Computed values

| Formula | Space group | Functional | Electronic density of states near the Fermi level (within about 0.2 eV) [states/eV per atom] |
|---|---|---|---|
| RbKHgSb | P-3m1 | WC | 0.467 |
| Ba2Ni2Al | Immm | PBEsol | 0.808 |